compound & symmetry & functional & 400–700 nm absorption cross section per volume of a sphere in water in the small-particle limit [μm²/μm³] & 700–1350 nm absorption cross section per volume of a sphere in water in the small-particle limit [μm²/μm³] \\
\hline
cubic NaLuPd$_6$O$_8$ & Pm-3 & r2SCAN meta-GGA & 16 & 4.9 \\